Computed values

diamond cubic Si (space group Fd-3m), Al on Si's site next to Au on Si's site, charge +1, spin 1/2, about Cs symmetry, nucleus: Au with 3 Si at 2.42 to 2.45 Å and 1 Al at 2.56 Å, part of the defect, 2.42 Å from the atom with the most spin by PBEsol on HSE06 geometries (remark: transition-metal guests' couplings missed their lab check) -> ¹⁹⁷Au isotropic hyperfine coupling constant -12.4 MHz, ¹⁹⁷Au hyperfine anisotropy parameter (A_∥ − a_iso)/2 11.8 MHz